Simulation summary

Q: What does r²SCAN give for interstitial oxygen near the Si2N2O/Si(001) heterointerface (4.4 Å into the amorphous Si2N2O from interface 1, bonded to 2 Si at charge 0, bonded to 3 Si at charge -2) (remark: one site in one model; a metastable level in HSE06; not converged with the cell's size; the same calculation in HSE06 missed its lab check)?
A: The ε(-1/-2) − E_VBM, Si is 0.15 eV.

Q: What does HISS give for a V_O–F complex near the interface of SiO2 with Si(001), model 3 (0.4 Å into the amorphous SiO2 from interface 1) (remark: one site in one model; the passivant doesn't stay bonded at the defect; its rebonding leaves an atom further out short of a bond; its depth differs with its charge; the same calculation in HSE06 missed its lab check)?
A: The ε(+1/0) − E_VBM, Si is 0.66 eV.

Q: What does r²SCAN give for an O vacancy near an interface of the ZrO2/SiO2/Si(001) stack (1.7 Å into the amorphous SiO2 from interface 3, the second interface of SiO2 with ZrO2, at a site bonded to 2 Si) (remark: one site in one model; a metastable level in HSE06; includes a wider rearrangement of the stack; not converged with the cell's size; the same calculation in HSE06 missed its lab check)?
A: The ε(+2/+1) − E_VBM, Si is 0.75 eV.

Q: What does HSE06 give for interstitial H near the interface of HfO2/SiO2 on Si(001) (model 2) (0.6 Å into the Si from interface 4, the lower (001) face of Si against SiO2, bonded to 1 O at charge +1, bonded to 1 Hf + 1 Si at charge -1) (remark: one site in one model; its depth differs with its charge; this method missed its lab check)?
A: The ε(+1/-1) − E_VBM, Si is 1.02 eV, the E_CBM(Si) − ε(+1/-1) is 0.10 eV, the thermodynamic charge-state transition energy (+1/-1) measured from the valence band top of amorphous HfO2 is 3.76 eV, the thermodynamic transition level (+1/-1), energy below the conduction band minimum of amorphous HfO2 is 1.79 eV, the thermodynamic charge-state transition energy (+1/-1) measured from the valence band top of amorphous SiO2 is 4.74 eV and the thermodynamic transition level (+1/-1), energy below the conduction band minimum of amorphous SiO2 is 2.74 eV.

Task: estimate the r²SCAN result for an O vacancy near an interface of the Hf0.5Zr0.5O2/SiO2/Si(001) stack (2.7 Å into the amorphous Hf0.5Zr0.5O2 from interface 2, the first interface of SiO2 with Hf0.5Zr0.5O2, at a site bonded to 1 Hf + 2 Zr) (remark: one site in one model; a metastable level in HSE06; includes a wider rearrangement of the stack; not converged with the cell's size; a lower structure may be missing; the same calculation in HSE06 missed its lab check).
Answer: ε(+2/+1) − E_VBM, Si 0.73 eV

Q: What does HSE06 give for a Si vacancy with added 4 H near the interface of Si3N4 on Si(001) (1.2 Å into the Si from interface 1) (remark: one site in one model; one charge is only metastable; a nearby site is lower; a lower state of another sort isn't counted; includes a wider rearrangement of the stack; its depth differs with its charge; this method missed its lab check)?
A: The ε(+2/+1) − E_VBM, Si is -0.44 eV.

Q: What does HISS give for an O vacancy with added 2 H near the interface of HfO2 on Si(001) (2.7 Å into the amorphous HfO2 from interface 1, the upper (001) face of Si against HfO2) (remark: one site in one model; the same calculation in HSE06 missed its lab check)?
A: The ε(+2/0) − E_VBM, Si is 1.17 eV.

Task: estimate the r²SCAN result for interstitial Si near the interface of Si4O5N2 on Si(001) (1.6 Å into the Si from interface 1, bonded to 5 Si at charge +2, bonded to 4 Si at charge -1) (remark: one site in one model; one charge is only metastable; the defect moves or rebonds away from this site; its depth differs with its charge; the same calculation in HSE06 missed its lab check).
Answer: ε(+2/+1) − E_VBM, Si -0.18 eV

Task: estimate the r²SCAN result for a missing Si atom close to the Al2O3/Si(001) heterointerface (8.6 Å into the Si from interface 1, the upper (001) face of Si against Al2O3, at a site bonded to 4 Si) (remark: one site in one model; a nearby site is lower; a lower state of another sort isn't counted; the defect moves or rebonds away from this site; the same calculation in HSE06 missed its lab check).
Answer: ε(0/-1) − E_VBM, Si 0.42 eV

Task: estimate the HSE06 result for a Ge vacancy near the Si(001)/pseudomorphic Ge interface (2.2 Å into the Ge from interface 1, at a site bonded to 4 Ge) (remark: one site in one model; this method missed its lab check).
Answer: ε(-1/-2) − E_VBM, Si 1.26 eV and E_CBM(Si) − ε(-1/-2) -0.13 eV